First-principles data

Compound  Space group  Method  Remark  Result  experiment
Fe3TeI4  P213  r²SCAN+U+rVV10  -  calculated band gap 2.03 eV  -
Rh2Si (100)  Fm-3m  DFT-PBEsol  -  specific surface energy 2.26 J/m²  -
SnSrO2  Pbca  r²SCAN+rVV10  -  ΔE_f -2.33 eV per atom  -
In2CrTe6  P-1  r²SCAN+rVV10  -  calculated smallest valence-to-conduction band separation at the same k-point 0.36 eV  -
SnPdCo  P4/nmm  DFT-r2SCAN  -  ΔE_f -0.09 eV per atom  -
U3Si  P42/mmc  DFT-r2SCAN  the magnetic order is undecided  magnetization M 0.80 μB/atom  -
In2AlAs3  Cmc21  HSE06 with spin-orbit coupling  -  E_g,dir − E_g (HSE06+SOC) 0.00 eV; HSE06 energy gap without minus with spin-orbit interaction 0.11 eV  -
Cs4SnGe8  I4mm  DFT-HSE06  -  calculated smallest valence-to-conduction band separation at the same k-point 2.29 eV; calculated band gap with SOC 2.16 eV  -
T′-Nd2CuO4  I4/mmm  DFT-r2SCAN  -  ρ 7.22 g/cm^3; E_hull (compound itself excluded from the hull) -17 meV per atom  density = 7.3 g/cm³ (tetragonal)
In5Pd6  Immm  DFT-r2SCAN  -  ρ 10.01 g/cm^3; E_hull (compound itself excluded from the hull) 88 meV per atom; E_coh per atom 3.82 eV per atom; total DOS at the Fermi energy 0.35 per eV per atom  -
CoLiTe  F-43m  DFT-r2SCAN  -  highest magnetic moment on any atom 1.91 μ_B; saturation magnetization 0.39 T; modulus of the electron spin polarization P(E_F) 100 %; lowest energy among non-FM spin configurations, referenced to FM 7 meV per magnetic atom  -
Si2OF6  R-3  diffusion Monte Carlo on cohesion (with LDA's fixed nodes)  -  cohesive energy E_coh from diffusion quantum Monte Carlo 5.35 eV per atom  -